Computed values

When Hg3S2F2 (space group I213, cubic) is calculated with r2SCAN, the electron band mass is 0.35 mₑ. When C4H14F5N2Sc (space group Ibam) is calculated with r2SCAN+rVV10, the electron band mass is 4.70 mₑ. When K2PdHgH6 (space group Fm-3m) is calculated with r2SCAN, the electron band mass is 0.29 mₑ. When GeSiON2 (space group P21, monoclinic) is calculated with r2SCAN, the electron band mass is 0.43 mₑ. When RbGa2P5O16 (space group Pc, monoclinic) is calculated with r2SCAN, the electron band mass is 0.53 mₑ. When C6H14Cl2MnN2O4 (space group P21) is calculated with r2SCAN+rVV10, the electron band mass is 19.00 mₑ. When ScTaRh2Sb2 (space group Pmn21, orthorhombic) is calculated with r2SCAN, the electron band mass is 0.83 mₑ. When Fr2Pt3Te4 (space group Fmmm, orthorhombic) is calculated with r2SCAN+rVV10, the electron band mass is 0.71 mₑ.